{"compound": "bare W(110) surface", "system": "ordered monolayer of the carboxylic acid C13H23F3O2 (R-COOH → RCOO* + ½ H2, R = 12,12,12-trifluorododecyl), 4.04 molecules per nm², 2 per cell", "method": "rev-vdW-DF2", "remark": "not checked against measurements; a carboxylate has bent over, and binds through its carbon too", "energy change per molecule on reaction of the gas with the uncoated surface (negative if energy is released) [eV]": -3.10, "SAM formation energy per area vs the unfunctionalized surface and gas-phase precursor (favorable when negative) [eV/nm²]": -12.5}
{"compound": "bare CoSi2(111), ending in a Si-Co-Si trilayer", "system": "ordered monolayer of the thiol C10H5F17S (R-SH → RS* + ½ H2, R = 1H,1H,2H,2H-perfluorodecyl), 2.34 molecules per nm², 2 per cell", "method": "r²SCAN+rVV10 on rev-vdW-DF2 geometries", "remark": "not checked against measurements", "energy change per molecule on reaction of the gas with the uncoated surface (negative if energy is released) [eV]": -2.37, "φ (uncoated substrate) [eV]": 5.34}
{"compound": "hydroxylated m-HfO₂(1̄11) (terminal OH: 2.3 per nm², bridging OH: 2.3 per nm²)", "system": "ordered monolayer of the silanetriol C18H40O3Si (O-H* + R-Si(OH)3 → O-Si(OH)2R* + H2O, R = octadecyl), 2.29 molecules per nm², 1 per cell", "method": "optB88-vdW on rev-vdW-DF2 geometries", "remark": "not checked against measurements; the silanes aren't cross-linked; protons moved, so the layer isn't quite the equation's product; includes a rearrangement of the surface", "energy change per molecule on reaction of the gas with the uncoated surface (negative if energy is released) [eV]": -3.68}
{"compound": "unmodified AlN (101̄0) surface", "system": "ordered monolayer of the carboxylic acid C12H25NO2 (R-COOH → RCOO* + H*, R = 11-aminoundecyl, H* on a surface anion), 3.24 molecules per nm², 1 per cell", "method": "optB88-vdW on rev-vdW-DF2 geometries", "remark": "not checked against measurements", "energy change per molecule on reaction of the gas with the uncoated surface (negative if energy is released) [eV]": -5.94}
{"compound": "bare Ru(0001) surface", "system": "ordered monolayer of the carboxylic acid C8H8O2 (R-COOH → RCOO* + ½ H2, R = benzyl), 3.17 molecules per nm², 1 per cell", "method": "rev-vdW-DF2", "remark": "not checked against measurements", "energy change per molecule on reaction of the gas with the uncoated surface (negative if energy is released) [eV]": -1.82, "SAM formation energy per area vs the unfunctionalized surface and gas-phase precursor (favorable when negative) [eV/nm²]": -5.8, "φ (uncoated substrate) [eV]": 5.38}
{"compound": "bare Ag(111) surface", "system": "ordered monolayer of the phosphonic acid C6H7O3P (R-PO(OH)2 → RPO3H* + ½ H2, R = phenyl), 3.47 molecules per nm², 1 per cell", "method": "BEEF-vdW on rev-vdW-DF2 geometries", "remark": "not checked against measurements", "energy change per molecule on reaction of the gas with the uncoated surface (negative if energy is released) [eV]": -0.97, "φ (uncoated substrate) [eV]": 4.68}
{"compound": "unmodified GaN (101̄0) surface", "system": "ordered monolayer of the thiol C10H5F17S (R-SH → RS* + H*, R = 1H,1H,2H,2H-perfluorodecyl, H* on a surface anion), 2.03 molecules per nm², 1 per cell", "method": "rev-vdW-DF2", "remark": "not checked against measurements", "energy change per molecule on reaction of the gas with the uncoated surface (negative if energy is released) [eV]": -3.41, "SAM formation energy per area vs the unfunctionalized surface and gas-phase precursor (favorable when negative) [eV/nm²]": -6.9}
{"compound": "bare Pt(111) surface", "system": "ordered monolayer of the carboxylic acid C7H6O2 (R-COOH → RCOO* + ½ H2, R = phenyl), 4.28 molecules per nm², 2 per cell", "method": "r²SCAN+rVV10 on rev-vdW-DF2 geometries", "remark": "not checked against measurements", "energy change per molecule on reaction of the gas with the uncoated surface (negative if energy is released) [eV]": -0.78, "φ (uncoated substrate) [eV]": 5.84}
{"compound": "bare Rh(111) surface", "system": "ordered monolayer of the carboxylic acid C5H10O2 (R-COOH → RCOO* + ½ H2, R = butyl), 5.36 molecules per nm², 1 per cell", "method": "rev-vdW-DF2", "remark": "not checked against measurements", "energy change per molecule on reaction of the gas with the uncoated surface (negative if energy is released) [eV]": -1.09, "SAM formation energy per area vs the unfunctionalized surface and gas-phase precursor (favorable when negative) [eV/nm²]": -5.9, "φ (uncoated substrate) [eV]": 5.46}
{"compound": "pristine (110) surface of rutile GeO₂", "system": "ordered monolayer of the carboxylic acid C9H18O2 (R-COOH → RCOO* + H*, R = octyl, H* on a surface anion), 3.74 molecules per nm², 2 per cell", "method": "r²SCAN+rVV10 on rev-vdW-DF2 geometries", "remark": "not checked against measurements; sensitive to the slab's thickness", "energy change per molecule on reaction of the gas with the uncoated surface (negative if energy is released) [eV]": -2.83}
{"compound": "bare Ir(111) surface", "system": "ordered monolayer of the thiol C6H6S (R-SH → RS* + ½ H2, R = phenyl), 4.49 molecules per nm², 2 per cell", "method": "optB88-vdW on rev-vdW-DF2 geometries", "remark": "not checked against measurements; a thicker slab probably binds a little more strongly", "energy change per molecule on reaction of the gas with the uncoated surface (negative if energy is released) [eV]": -1.77}
{"compound": "bare (001) face of tetragonal W₂N adopting the β-Mo₂N structure", "system": "ordered monolayer of the thiol C4H10S (R-SH → RS* + ½ H2, R = butyl), 5.46 molecules per nm², 1 per cell", "method": "optB88-vdW on rev-vdW-DF2 geometries", "remark": "not checked against measurements; the uncoated surface has a lower, rebuilt form", "energy change per molecule on reaction of the gas with the uncoated surface (negative if energy is released) [eV]": -2.64}
{"compound": "bare (001) surface of the monoclinic polymorph of ZrO₂", "system": "ordered monolayer of the alcohol C8H18O (R-OH → RO* + H*, R = octyl, H* on a surface anion), 3.73 molecules per nm², 1 per cell", "method": "optB88-vdW on rev-vdW-DF2 geometries", "remark": "not checked against measurements; the surface may rebuild to a lower form", "energy change per molecule on reaction of the gas with the uncoated surface (negative if energy is released) [eV]": -2.84}
{"compound": "unmodified TiC (100) surface", "system": "ordered monolayer of the amine C4H11N (R-NH2 → RNH2*, R = butyl), 3.57 molecules per nm², 1 per cell", "method": "rev-vdW-DF2", "remark": "not checked against measurements", "energy change per molecule on reaction of the gas with the uncoated surface (negative if energy is released) [eV]": -1.15, "SAM formation energy per area vs the unfunctionalized surface and gas-phase precursor (favorable when negative) [eV/nm²]": -4.1, "φ (uncoated substrate) [eV]": 4.68}
{"compound": "unmodified ZrN (100) surface", "system": "ordered monolayer of the amine C4H11N (R-NH2 → RNH2*, R = butyl), 3.18 molecules per nm², 1 per cell", "method": "r²SCAN+rVV10 on rev-vdW-DF2 geometries", "remark": "not checked against measurements", "energy change per molecule on reaction of the gas with the uncoated surface (negative if energy is released) [eV]": -1.41, "φ (uncoated substrate) [eV]": 2.28}
{"compound": "clean β-Ga₂O₃(010) slab", "system": "ordered monolayer of the sulfonic acid C4H10O3S (R-SO3H → RSO3* + H*, R = butyl, H* on a surface anion), 4.37 molecules per nm², 3 per cell", "method": "BEEF-vdW on rev-vdW-DF2 geometries", "remark": "not checked against measurements; the uncoated surface has a lower, rebuilt form", "energy change per molecule on reaction of the gas with the uncoated surface (negative if energy is released) [eV]": -2.44}
{"compound": "bare RuO2(110)", "system": "ordered monolayer of the alcohol C8H18O (R-OH → RO* + H*, R = octyl, H* on a surface anion), 2.55 molecules per nm², 1 per cell", "method": "optB88-vdW on rev-vdW-DF2 geometries", "remark": "not checked against measurements; r2SCAN+rVV10's magnetism here may be an artefact; without spin, though the layer may be magnetic", "energy change per molecule on reaction of the gas with the uncoated surface (negative if energy is released) [eV]": -2.76}
{"compound": "unmodified RuAl (110) surface", "system": "ordered monolayer of the thiol C11H24OS (R-SH → RS* + ½ H2, R = 11-hydroxyundecyl), 3.19 molecules per nm², 2 per cell", "method": "rev-vdW-DF2", "remark": "not checked against measurements; r2SCAN+rVV10's magnetism here may be an artefact", "energy change per molecule on reaction of the gas with the uncoated surface (negative if energy is released) [eV]": -3.03, "SAM formation energy per area vs the unfunctionalized surface and gas-phase precursor (favorable when negative) [eV/nm²]": -9.7, "φ (uncoated substrate) [eV]": 4.95}
{"compound": "bare Co(0001) surface", "system": "ordered monolayer of the alcohol C10H5F17O (R-OH → RO* + ½ H2, R = 1H,1H,2H,2H-perfluorodecyl), 3.17 molecules per nm², 1 per cell", "method": "BEEF-vdW on rev-vdW-DF2 geometries", "remark": "not checked against measurements", "energy change per molecule on reaction of the gas with the uncoated surface (negative if energy is released) [eV]": -1.18, "φ (uncoated substrate) [eV]": 5.14}
{"compound": "bare WC(0001), ending in W", "system": "ordered monolayer of the thiol C18H38S (R-SH → RS* + ½ H2, R = octadecyl), 4.55 molecules per nm², 1 per cell", "method": "optB88-vdW on rev-vdW-DF2 geometries", "remark": "not checked against measurements", "energy change per molecule on reaction of the gas with the uncoated surface (negative if energy is released) [eV]": -4.50}
{"compound": "bare Cu(110)", "system": "ordered monolayer of the carboxylic acid C19H38O2 (R-COOH → RCOO* + ½ H2, R = octadecyl), 3.72 molecules per nm², 1 per cell", "method": "optB88-vdW on rev-vdW-DF2 geometries", "remark": "not checked against measurements; a thicker slab binds a little more weakly", "energy change per molecule on reaction of the gas with the uncoated surface (negative if energy is released) [eV]": -3.27}
{"compound": "bare wurtzite ZnO(10-10)", "system": "ordered monolayer of the amine C10H6F17N (R-NH2 → RNH2*, R = 1H,1H,2H,2H-perfluorodecyl), 2.98 molecules per nm², 1 per cell", "method": "r²SCAN+rVV10 on rev-vdW-DF2 geometries", "remark": "not checked against measurements", "energy change per molecule on reaction of the gas with the uncoated surface (negative if energy is released) [eV]": -2.39}
{"compound": "bare Au(111)", "system": "ordered monolayer of the amine C10H6F17N (R-NH2 → RNH2*, R = 1H,1H,2H,2H-perfluorodecyl), 2.29 molecules per nm², 1 per cell", "method": "rev-vdW-DF2", "remark": "not checked against measurements; without the herringbone reconstruction", "energy change per molecule on reaction of the gas with the uncoated surface (negative if energy is released) [eV]": -1.40, "SAM formation energy per area vs the unfunctionalized surface and gas-phase precursor (favorable when negative) [eV/nm²]": -3.2, "φ (uncoated substrate) [eV]": 5.47}
{"compound": "pristine (110) surface of rutile SnO₂", "system": "ordered monolayer of the amine C8H19N (R-NH2 → RNH2*, R = octyl), 4.66 molecules per nm², 2 per cell", "method": "r²SCAN+rVV10 on rev-vdW-DF2 geometries", "remark": "not checked against measurements; sensitive to the slab's thickness; not every molecule is bonded to the surface", "energy change per molecule on reaction of the gas with the uncoated surface (negative if energy is released) [eV]": -1.98}